DFT results

r2SCAN meta-GGA gives N on O's site next to interstitial H in rutile SnO2 (P42/mnm) (charge 0, Cs symmetry, local vibrational mode: the highest of 4, mainly a stretch of N-H) a mode kinetic energy fraction on the defect H of 0.94, a mode kinetic energy fraction on the defect N of 0.06 and a polar angle θ of the displacement relative to c (defect H) of 90 degrees.
r2SCAN meta-GGA gives an O atom (bonded to 2 In and 1 Ga; 1.79 Å from the defect) at interstitial H (charge -1; as a hydroxyl; nearest metals In at 2.6 Å, In at 2.6 Å, In at 2.7 Å, Ga at 3.1 Å and In at 3.1 Å) in amorphous In-Ga-Zn oxide (In:Ga:Zn = 4:1:1) (remark: such values missed their lab check; a learned potential made the glass; metals trap two of the electrons, and in HSE06 such forms are almost never as stable as charge +1; includes a lasting rearrangement of the glass) a nuclear quadrupole coupling constant C_Q of ¹⁷O of -4.28 MHz and an electric field gradient asymmetry parameter of 0.56.
DD-PBE0 on HSE06 geometries predicts that a pair made of an aluminum dopant on a gallium site and a magnesium dopant on a gallium site (AlGa–MgGa) in monoclinic gallium(III) oxide (charge +1, spin 1, on the Ga site with 6 O at a mean 2.00 Å and the Ga site with 6 O at a mean 2.00 Å, about C1 symmetry, nucleus: Ga with 6 O at 1.93 to 2.11 Å, 2.11 Å from the atom with the most spin) (remark: the isotropic part lacks core polarization) has an isotropic hf interaction constant a of ⁶⁹Ga of -19.0 MHz and an anisotropic part (A∥ − a_iso)/2 of the ⁶⁹Ga hyperfine interaction of 0.20 MHz.
r2SCAN ΔSCF on r2SCAN+rVV10 geometries gives an F atom (bonded to Ti of the surface; F-surface Ti 1.95 Å) of reacted NF3 (split into NO (with O from the slab, with no bond to the surface) and 3 × F (on Ti)) on bare (101) surface of anatase TiO₂ (surface coverage 0.86 nm⁻²) (remark: not checked against measurements; other products may be lower; less sure, as electrons probably drifted into a level that the hole pulls down) a F 1s core-level shift (CLS) from the line of F bound to N in gas-phase NF₃ of -5.00 eV and a final-state contribution to the F 1s core-level shift relative to F bonded to N in gas-phase NF₃ of -2.87 eV.
HISS predicts that an O vacancy with added H near the interface of Si4O5N2 on Si(001) (4.7 Å into the amorphous Si4O5N2 from interface 1) (remark: one site in one model; shallow levels aren't counted) has an equilibrium charge state at EF = E_VBM of Si of 1 e and an equilibrium charge state at EF = EC in Si of 0.00 e.
r2SCAN+rVV10 predicts that the etch step *Ir + *OH + HBr(g) → *Ir-Br + H2O(g) (HBr turning OH into H2O; once the site has reacted with 1 HBr) on bare IrO2(110) (1.20 nm² cell) (remark: not checked against measurements; no saddle was found) has an activation barrier relative to the initial state of 0.00 eV.
HSE06 ΔSCF on r2SCAN geometries predicts that amorphous 3:2:1 indium-gallium-zinc oxide (defects: none) (remark: such values missed their lab check; a learned potential made the glass) has a relative chemical shift of the mean O 1s binding energy with respect to Ga 2p, vs. crystalline β-Ga₂O₃, averaged over 8 quenched samples of -0.36 eV, a shift in the mean O 1s − Ga 2p binding-energy difference vs. crystalline β-Ga₂O₃, minimum over 8 quenched samples of -0.41 eV, a change in the mean O 1s − Ga 2p binding-energy difference relative to crystalline β-Ga₂O₃, highest of 8 quenched samples of -0.26 eV, a 1σ of Δ⟨EB(O 1s) − EB(Ga 2p)⟩ over 8 quenched samples of 0.05 eV, a change in the mean O 1s − In 3d binding-energy difference relative to crystalline In₂O₃, mean over 8 quenched samples of 0.06 eV and a change in the mean O 1s − In 3d binding-energy difference relative to crystalline In₂O₃, lowest of 8 quenched samples of -0.04 eV.
rev-vdW-DF2 gives the band of the Si-O stretch of O bonded to Ge and Si (mixed with the Ge-O stretch of O bonded to Ge and Si; one mode per cell) at the reacting site after the step Ge-O-H* + HfCl4 → Ge-O-HfCl3* + HCl (earlier: GeCl4 binds at O-H and loses Cl as HCl, then H2O replaces the grafted group's Cl with OH, releasing HCl (three times)) on hydroxylated (101) face of α-cristobalite SiO₂ with 4.9 OH nm⁻² present as single silanols (slab model with a cell area of 1.6 nm²) (remark: the product may have lower forms) a mean internuclear distance r of the bonds taking part in the stretch of 1.639 angstrom.
DD-PBE0 on r2SCAN geometries gives an extra Ru atom in amorphous GeSe (charge +3, Fermi level at mid-gap, mean over cells' lowest sites) (remark: not checked against measurements; a learned potential made the glass; charge or spin leaves the guest in some cells; an electronic state is unsure) an E_sol (ref. free Ru atom) of -5.55 eV.
r2SCAN+rVV10 gives a top Y atom (originally bonded to 3 O and 3 F) carrying 1 TMEDA (TMEDA = tetramethylethylenediamine) on fluorinated bixbyite Y2O3(111), with 3.1 F per nm² (1.94 nm² cell) a Bader charge of the Y atom of 2.26 e, a total Bader charge of the ligands of 0.06 e, an outward displacement of the Y atom of 0.17 angstrom, a minimum Y-surface bond length of 2.22 angstrom and a number of surface atoms still bonded to the Y atom of 6.
r2SCAN+rVV10 predicts that the reaction Si-Si + H2 → Si-H + H-Si of one molecule with one Si-Si bond in amorphous Si₄₀O₇₀ (SiOₓ, x = 1.75) (at one 2.33 Å bond picked for a low transition state and as typical, with the attacked Si bonded to 3 O and 1 Si, and the leaving Si to 2 O and 2 Si at angles of 103°, 113° and 114° to the bond, before the molecule comes) (remark: the glass is a bond-switching model) has a Bader charge on Si at the site of attack of 2.33 e and a QTAIM charge of the leaving Si atom of 1.88 e.
r2SCAN meta-GGA gives a Zn atom (bonded to 4 O; 3.81 Å from the defect) at an O vacancy holding one H (charge -1; as H on metal; the missing O was bonded to 1 In and 2 Zn; nearest metals Zn at 1.2 Å, In at 1.8 Å, Zn at 2.0 Å, Zn at 3.2 Å and Zn at 3.3 Å) in amorphous 2:1:3 indium-gallium-zinc oxide (remark: such values missed their lab check; a learned potential made the glass; it may ionize in a larger cell; metals trap two of the electrons, and in HSE06 such forms are almost never as stable as charge +1) a QCC C_Q for Zn-67 of 24.4 MHz and an electric field gradient asymmetry parameter of 0.54.
optB88-vdW//rev-vdW-DF2 gives the reaction Al(C2H5)3* → Al(C2H5)2* + C2H5* on Al-terminated γ-TiAl(110) precovered with 8.8 CH3 per nm² (periodic surface cell of 1.37 square nanometres) (remark: the same calculation in rev-vdW-DF2 missed its lab check on clean surfaces' barriers; the layer has a lower arrangement that the search missed; the surface itself rearranges; the search may have missed a lower arrangement of the layer; may include a further rebuilding of the surface; the layer is metastable) an ETS relative to the gas-phase reactant of 0.81 eV.
r2SCAN+rVV10//rev-vdW-DF2 gives AlH(CH₃) adsorbed on the PF₃-precovered (3.2 nm⁻²), Al/Ni-terminated NiAl(110) surface (periodic surface cell of 0.94 square nanometres) (remark: the same calculation in rev-vdW-DF2 missed its lab check on clean surfaces) a formation energy from bulk Al and gaseous CH₄ of -0.81 eV and a change in adsorbate binding energy from the clean surface (positive = weakened, negative = strengthened) of -0.14 eV.
transition-state theory with Eckart tunneling on PBE0-D3(BJ)//ωB97X-D3(BJ) predicts that the gas-phase reaction SiH₂(CH₃)(N(CH₃)₂) + AlH₃ → SiH₃N(CH₃)₂ + AlH₂(CH₃) (remark: not checked against measurements) has a common logarithm of the high-pressure limiting rate coefficient in cm³ molecule⁻¹ s⁻¹ at 100 °C of -20.5, a common logarithm of the high-pressure limiting rate coefficient in cm³ molecule⁻¹ s⁻¹ at 200 °C of -19.2, a common logarithm of the high-pressure limiting rate coefficient in cm³ molecule⁻¹ s⁻¹ at 300 °C of -18.3 and a common logarithm of the high-pressure limiting rate coefficient in cm³ molecule⁻¹ s⁻¹ at 400 °C of -17.7.
harmonic transition-state theory on r2SCAN+rVV10//rev-vdW-DF2 gives the reaction Al(CH₃CH(CH₂)CH₃)(EtCp)* → Al(EtCp)* + CH₃CH(CH₂)CH₃* on Al/Ir-terminated IrAl(110) (remark: the same calculation in rev-vdW-DF2 missed its lab check on barriers; an adsorbate's ring lies on the surface, and has nearly left its metal; a much lower path may exist) a log10 of the forward rate coefficient in s⁻¹ at 200 °C of -4.8, a log10 of the forward rate coefficient in s⁻¹ at 300 °C of -1.5 and a log10 of the forward rate coefficient in s⁻¹ at 400 °C of 0.8.